DFT results

Task: estimate the r2SCAN+rVV10 result for a surface Ge atom (bonded to 3 Ge, and to Si of the adsorbate; 0.5 Å below the adsorbate-free surface's top heavy atom) beside the adsorbed product of the step SiH(NMe2)3 → SiH(NMe2)2* + NMe2* on bare Ge(100), with buckled dimers (p(2×2)) (coverage 0.78 per nm²) (remark: the product may have lower forms).
Answer: shortest bond length Ge-Ge 2.45 Å, longest bond length Ge-Ge 2.50 Å and bond length Ge-Si (to the adsorbate) 2.37 Å